{"formula": "clean TiN(100)", "case": "surface Ti atom (bonded to 5 N, and to 2 C of the adsorbate; 0.1 Å below the adsorbate-free surface's top heavy atom) beside intact adsorbed benzaldehyde, coverage 0.86 per nm²", "xc": "r²SCAN ΔSCF on r²SCAN+rVV10 geometries", "remark": "its lab check passed, but had no case like this; its calibration, in a metal, may not carry over", "binding energy E_b of the titanium 2p3/2 level with respect to the Fermi energy after calibration to one experimental line [eV]": 454.92}
{"formula": "TiN(001)/a-Al2O3/TiN(001) stack with 5.2 extra O atoms per nm²", "case": "Ti atom (bonded to 6 N at 2.11 to 2.17 Å; 4.3 Å into the electrode from the electrode's outer plane) in a stack", "xc": "r²SCAN ΔSCF", "remark": "atoms' shifts narrowly missed their lab check; one small model of the interface; the stack has a lower, rebuilt form", "binding energy of the titanium 2p3/2 core level from the Fermi energy, calibrated using one experimental line [eV]": 455.04, "Ti 2p binding energy shift relative to the average peak position in the electrode interior [eV]": 0.00}
{"formula": "(010)-oriented monoclinic HfO2 between two (001)-oriented TiN electrodes", "case": "Ti atom (bonded to 5 N at 2.05 to 2.16 Å; 2.1 Å from the defect's centre; in the electrode's outer plane) at an O vacancy (2.0 Å into the monoclinic HfO2(010) from the electrode's outer plane) in a stack", "xc": "LAK ΔSCF on r²SCAN geometries", "remark": "atoms' shifts narrowly missed their lab check; one small model of the interface; the stack has a lower, rebuilt form", "binding energy of the titanium 2p3/2 core level from the Fermi energy, calibrated using one experimental line [eV]": 454.77, "Ti 2p BE shift vs. the mean BE inside the defect-free electrode [eV]": -0.20}
{"formula": "clean C54-TiSi2(001)", "case": "surface Ti atom (bonded to 7 Si, and to C of the adsorbate; 0.1 Å above the adsorbate-free surface's top heavy atom) beside intact adsorbed AlMe3, coverage 0.64 per nm²", "xc": "r²SCAN ΔSCF on r²SCAN+rVV10 geometries", "remark": "its lab check passed, but had no case like this; the thin slab distorts; the surface is metastable, as it has a lower form; its calibration, in a metal, may not carry over; a bond of the surface opens", "binding energy E_b of the titanium 2p3/2 level with respect to the Fermi energy after calibration to one experimental line [eV]": 454.09}
{"formula": "bare anatase TiO2(101)", "case": "surface Ti atom (bonded to 5 O, and to Cl of the adsorbate; 0.7 Å below the adsorbate-free surface's top heavy atom; one of 3 alike) beside the adsorbed product of the step HfCl4 → HfCl3* + Cl*, coverage 0.86 per nm²", "xc": "r²SCAN ΔSCF on r²SCAN+rVV10 geometries", "remark": "its lab check passed, but had no case like this; its calibration, in a metal, may not carry over; the product may have lower forms; less sure, as electrons probably drifted into a level that the hole pulls down; less sure for a transition metal in a compound", "binding energy E_b of the titanium 2p3/2 level with respect to the vacuum level of the surface without adsorbates (calibrated to one measured line) [eV]": 463.44}
{"formula": "(010)-oriented monoclinic ZrO2 between two (001)-oriented TiN electrodes with O added at an areal density of 5.5 nm⁻²", "case": "Ti atom (bonded to 1 O at 1.98 Å and 5 N at 2.09 to 2.14 Å; 2.2 Å from the defect's centre; in the electrode's outer plane) at an O vacancy (2.0 Å into the monoclinic ZrO2(010) from the electrode's outer plane) in a stack", "xc": "r²SCAN ΔSCF", "remark": "atoms' shifts narrowly missed their lab check; one small model of the interface; includes a wider rearrangement of the stack; atoms move off their sites; the defect has rebonded away from its first site", "binding energy of the titanium 2p3/2 core level from the Fermi energy, calibrated using one experimental line [eV]": 455.89, "Ti 2p BE shift vs. the mean BE inside the defect-free electrode [eV]": 0.85}
{"formula": "hydroxylated m-HfO2(-111) with terminal and bridging OH coverages of 2.3 and 2.3 nm⁻²", "case": "Ti atom (in C9H21O3Ti; bonded to 3 O, and to 2 O of the surface) of the adsorbed product of the step O-H* + Ti(OiPr)4 → O-Ti(OiPr)3* + iPrOH, coverage 0.76 per nm²", "xc": "HSE06 ΔSCF on r²SCAN+rVV10 geometries", "remark": "its lab check passed, but had no case like this; its calibration, in a metal, may not carry over; the product may have lower forms; less sure for a transition metal in a compound", "binding energy E_b of the titanium 2p3/2 level with respect to the vacuum level of the surface without adsorbates (calibrated to one measured line) [eV]": 462.64}
{"formula": "orthorhombic Hf0.5Zr0.5O2 between TiN(111) electrodes with 5.6 more O per nm²", "case": "mean line of the regular Ti atoms inside the electrode in a stack", "xc": "PBEsol ΔSCF on r²SCAN geometries", "remark": "one small model of the interface; the oxide has a head-to-head domain wall", "binding energy of the titanium 2p3/2 core level from the Fermi energy, calibrated using one experimental line [eV]": 455.59}